Simulation summary

Q: What does r²SCAN give for Au2Y3La2 (space group C2/m)?
A: The La 5d electron count per atom (filled states) is 2.4, the centroid of the occupied La 5d PDOS (E_F = 0) is -1.12 eV, the La 4f electron count per atom (filled states) is 0.1, the centroid of the occupied La 4f PDOS (E_F = 0) is -0.96 eV, the Y 4d electron count per atom (filled states) is 2.0 and the centroid of the occupied Y 4d PDOS (E_F = 0) is -1.55 eV.

Q: What does r²SCAN give for Y3CmZr4O14 (space group R-3m)?
A: The hole effective density of states (Nv) at room temperature is 8e+20 per cm³, the splitting between the top valence band and the next same-spin band is 0.37 eV and the separation of the valence-band edges of the two spin channels is 0.86 eV.